DFT results

CaCd2ZnSe4 [R3m] by r2SCAN+rVV10 (remark: doubtful: it includes the strain energy of another functional's geometry) => E_f -1.00 eV/atom
Y2TeH4 [R-3m] by LDA => E_f -1.07 eV/atom